crystal & system & functional & C-H bond length in the transition state (breaking bond) [angstrom] & TS imaginary mode frequency with a frozen slab (absolute value) [1/cm] & net Bader charge of the adsorbate at the transition state [e] & zero-point energy contribution to the forward activation barrier [eV] \\
\hline
reaction Hdmpd* → dmpd* + H* on Ru(10-11) & Hdmpd: 2,4-dimethyl-1,3-pentadiene, dmpd: 2,4-dimethylpentadienyl & rev-vdW-DF2 & 1.40 & 499 & -0.38 & -0.11 \\